Calculations on monoclinic (P21/c) Hf0.25Zr0.75O2 with Sc on 12.5% of the cation sites and compensating vacancies on 3.12% of the O sites (stress-free, one quasi-random Zr21Hf7Sc4O62 cell) with r2SCAN+rVV10 yield an effective coordination number of Sc of 6.2, a mean bond length of Sc of 2.123 Å, an effective coordination number of Zr of 6.6, a mean bond length of Zr of 2.135 Å, an effective coordination number of Hf of 6.5 and a mean bond length of Hf of 2.117 Å.
With rev-vdW-DF2, we obtain for the band of the symmetric Al-C stretch of CH2 bonded to Al and C (mixed with the Hf-O stretch of OH bonded to Al and Hf; one mode per cell) at the reacting site after the step O-H* + AlEt3 → O-AlEt2* + C2H6 on hydroxyl-terminated monoclinic HfO2(-111) with 2.3 terminal and 2.3 bridged OH per nm² (1.3 nm² surface cell) (remark: such values missed their lab check in r2SCAN+rVV10; the product may have lower forms) a harmonic wavenumber of 525 cm-1.
Calculations on an O atom (bonded to 2 In and 2 Zn; 3.15 Å from the defect) at an O vacancy (charge 0; the missing O was bonded to 3 In; nearest metals In at 1.3 Å, In at 1.7 Å, In at 3.4 Å, Zn at 3.5 Å and In at 3.5 Å) in amorphous oxide of In and Zn in the atomic ratio 2:1 with HSE06 on r2SCAN geometries (remark: such values missed their lab check; a learned potential made the glass; the structure isn't a minimum in HSE06; it may ionize in a larger cell; includes a lasting rearrangement of the glass) yield a quadrupole coupling C_Q of ¹⁷O of 2.45 MHz.
With rev-vdW-DF2//r2SCAN+rVV10, we obtain for the reaction Li* + F* + Hacnac(g) → Li vacancy + Li(acnac)(g) + HF(g) (acnac = 4-iminopent-2-en-2-olate) at a top Li atom (originally bonded to 5 F) on LiF(100) surface (1.18 nm² supercell) (remark: r2SCAN+rVV10 missed its lab check on which materials etch) an overall reaction energy per atom removed of 3.56 eV.